First-principles data

[rev-vdW-DF2] otherwise chlorine-saturated 2×1 silicon (001) surface, band of the Si-Se stretch of SeH bonded to Si (mixed with the motion of the slab's own bonds; one mode per cell) at the reacting site after the step H2Se(g) → SeH* + H* (at the two atoms of one dimer (bare Si and bare Si)), 2.4 nm² supercell (remark: the product may have lower forms): mean length of the stretching bonds = 2.303 Å
[r²SCAN+rVV10] amorphous SiO2 surface with 4.1 OH groups per nm², band of the antisymmetric C-H stretch of CH3 bonded to C (4 modes per cell) at the reacting site after the step O-H* + O-Hf(NEtMe)3* → (O)2Hf(NEtMe)2* + HNEtMe (earlier: Hf(NEtMe)4 binds at O-H and loses NEtMe as HNEtMe), 1.5 nm² supercell (remark: one small patch, and a learned potential made the glass; the product may have lower forms): mean length of the stretching bonds = 1.093 Å, Cartesian force constant between the bond's two atoms (along the bond) = 29.9 eV/Å²